Computed values

crystal & space group & case & method & remark & result \\
\hline
Zr2S(11-20) surface & #164 & film thickness 3.5 Å & HSE & - & work function φ 3.65 eV \\
YCaB2O6 & #148 & C atom occupying a B lattice site, 1-in-8 replacement & r²SCAN & - & near-Fermi-level density of states (DOS, window half-width ≈ 0.4 eV) 0.458 states/eV per atom \\
RuTi6Si11 & #1 & near pair & MS-PBEl & - & near-Fermi-level density of states (DOS, window half-width ≈ 0.4 eV) 0.459 states/eV per atom \\
Cu2YLaO4 & #164 & - & HSE & - & unit cell dimension a 3.685 Å; lattice parameter c 11.38 Å; crystal density 5.196 g cm⁻³; ⟨dNN⟩ 1.951 Å; smallest interatomic separation 1.812 Å \\
PdPt7Ge2Si6 & #6 & - & HSEsol & - & near-Fermi-level density of states (DOS, window half-width ≈ 0.4 eV) 0.210 states/eV per atom \\
ZnGeO3 ilmenite & - & - & rSCAN & - & computed maximum gap around the Fermi energy 3.140 eV; computed occupied-unoccupied gap 3.140 eV \\
ZrTeS4 & - & neutral Te antisite on the Zr site in a sheet, 36-atom supercell & GGA-PBEsol & - & ionization potential (IP) 6.08 eV \\
In3Ca4 & #148 & - & PET-OMat-S (machine-learned potential) & - & lowest zone-center optical phonon frequency (negative if imaginary) 38.10 cm-1 \\
CdAl4Sb4S & Cm & Bi substituting for Sb (site 2 of 4), 1 in 12 & GLLB-SC & - & computed maximum gap around the Fermi energy 1.215 eV; computed occupied-unoccupied gap 1.215 eV \\
güggenite (Cu2MgO3) & - & Ta atom occupying a Mg lattice site, 1-in-8 replacement & r2SCAN+D3(BJ)-ATM & doubtful: it includes the strain energy of another functional's geometry & substitution energy -0.76 eV \\
AgRh3Ba8 & #166 & - & r2SCAN+SOC & - & near-Fermi-level density of states (DOS, window half-width ≈ 0.4 eV) 0.617 states/eV per atom \\
NbRb3SeTe3 & #160 & neutral missing Nb atom, 32 atoms per supercell, pure elements as reference & HSE & doubtful: it includes the strain energy of another functional's geometry & energy of formation 3.20 eV \\